Simulation summary

According to DFT (PBEsol), strontium lead selenide (SrPbSe2) (P4/mmm) has a calculated band gap of 0.7 eV.